Simulation summary

1. a vacancy of Ga paired with O in place of N at the 180° domain wall on (10-10) in wurtzite GaN, the zigzag inversion boundary IDB*, charge -2, defect at (0.333, 0.667, 0) and (0.333, 0.667, -0.5) of the non-polar parent's cell, one defect per 99 Å² of wall: r2SCAN+rVV10 shortest bond of O (at its best place at the wall) 1.90 Å, Bader charge of O (at its best place at the wall) -1.34 e, shortest bond of O (in its preferred domain) 1.89 Å, Bader charge of O (in its preferred domain) -1.33 e